Computed values

DFT (r2SCAN) predicts that rhombohedral BaTiO3 (R3m) has a powder SHG coefficient of 13.4 pm/V, a d_max for E(2ω) ∥ E(ω) of 20.9 pm/V and a Miller's ratio of 0.174 pm/V. DFT (r2SCAN) gives SiSe2 (I-42d) a powder SHG coefficient of 19.9 pm/V, a d_max for E(2ω) ∥ E(ω) of 27.2 pm/V and a Miller's ratio of 0.162 pm/V. DFT (r2SCAN) predicts that β-cuprous mercuric iodide has a powder SHG coefficient of 66.9 pm/V, a d_max for E(2ω) ∥ E(ω) of 91.5 pm/V and a Miller's ratio of 0.408 pm/V. DFT (r2SCAN) predicts that ScWN₃ (R3c, rhombohedral) has a powder SHG coefficient of 46.8 pm/V, a d_max for E(2ω) ∥ E(ω) of 95.7 pm/V and a Miller's ratio of 0.043 pm/V.